| formula | space group | system | method | remark | result |
|---|---|---|---|---|---|
| orthorhombic Zr3N4 | - | Na in an interstitial position | the study of a defect (r2SCAN, against HSE06's band edges) | - | defect formation energy (DFE) with E_F at the center of the band gap, under defect-favoring growth conditions 2.79 eV; midgap interstitial formation energy E_form relative to the elemental phase 1.89 eV |
| Ga31YO48 | P1 | - | r2SCANh | - | formation energy from the elements -2.08 eV/atom |
| alpha-As4S4 | - | - | r2SCAN+rVV10 | - | shear elastic modulus 9 GPa; Young's modulus 22 GPa |
| BiPr3O6 | R-3 | - | HSE06 | 4f levels left out | computed minimum vertical gap between the valence and conduction bands 3.85 eV |
| ZrNiZn5 | P4/mmm | - | r²SCAN | - | shear elastic modulus 55 GPa; Young's modulus 142 GPa |
| LiNb3O8 | P21/c | Mo on Nb's site | the study of a defect (r2SCAN, along one configuration coordinate) | - | full width at half height of the defect luminescence band at 300 K 0.67 eV; HR factor of the defect 11.1 |
| Ag4Mg5 | I4/mmm | - | r²SCAN | - | formation energy from the elements -0.19 eV/atom |
| tetragonal Heusler SnFeRh2 | - | double counting: fixed, kelvin: 600 | r2SCAN+DMFT at 600 K with a fixed double counting, paramagnetic | - | E_g (DMFT, paramagnetic) 0.0 eV; maximum persistent local magnetic moment along one axis in the paramagnetic state (DMFT) 2.74 μB; largest instantaneous local magnetic moment along one axis from DMFT 2.91 μB |